r2SCAN+rVV10 gives the band of the Ge-H stretch of GeH bonded to three Ge (one mode per cell) at the reacting site before the step Ge-H* + SiMe3(NMe2) → Ge-NMe2* + SiHMe3 on H-passivated Ge(100)-2×1 surface made up of H–Ge–Ge–H dimers (1.3 nm² cell) a mean bond distance of the stretching bonds of 1.541 Å and a k∥ (Cartesian, interatomic, along the bond) of 15.0 eV/Å². rev-vdW-DF2 gives the band of the Si-O stretch of OH bonded to Si (one mode per cell) at the reacting site before the step O-H* + SiMe3(NMe2) → O-SiMe3* + HNMe2 on 2×1-reconstructed (100) face of silicon with each row consisting of identically oriented OH–Si–Si–H dimers (1.2 nm² cell) a mean bond distance of the stretching bonds of 1.685 Å. rev-vdW-DF2 predicts that the band of the Hf-N stretch of N bonded to two C and Hf (mixed with the torsion of CH3 bonded to C; the 3rd highest in wavenumber of 3 such; 2 modes per cell) at the reacting site after the step O-H* + Hf(NEtMe)4 → O-Hf(NEtMe)3* + HNEtMe on α-cristobalite SiO₂(101) slab bearing 4.9 single silanols (≡Si-OH) per square nanometer of surface (1.6 nm² cell) (remark: the product may have lower forms) has a mean bond distance of the stretching bonds of 2.071 Å. rev-vdW-DF2 gives the band of the C-H stretch of CH3 bonded to N (the 3rd highest in wavenumber of 3 such; 3 modes per cell) at the reacting site after the step N-H* + SiMe2(NMe2)2 → N-SiMe(NMe2)2* + CH4 on β-Si₃N₄(0001) covered with NH₂ (6.0 nm⁻²) and NH (6.0 nm⁻²) (1.5 nm² cell) (remark: the product may have lower forms) a mean bond distance of the stretching bonds of 1.114 Å. GGA-PBEsol gives the band of the symmetric N-H stretch of NH2 bonded to Al (one mode per cell) at the reacting site after the step N-H* + Hf(NEtMe)4 → N-Hf(NEtMe)3* + HNEtMe on AlN(10-10), with one NH2 on each top Al and one H on each top N (0.9 nm² cell) (remark: the product may have lower forms) a mean bond distance of the stretching bonds of 1.024 Å. r2SCAN+rVV10 gives the band of the O-H stretch of OH bonded to two Hf (the higher in wavenumber of 2 such; one mode per cell) at the reacting site after the step O-HfCl3* + H2O → O-HfCl2(OH)* + HCl (earlier: HfCl4 binds at O-H and loses Cl as HCl) on hydroxylated monoclinic HfO2(-111), with 2.3 terminal OH and 2.3 bridging OH per nm² (1.3 nm² cell) (remark: the product may have lower forms) a mean bond distance of the stretching bonds of 0.963 Å and a k∥ (Cartesian, interatomic, along the bond) of 48.6 eV/Å².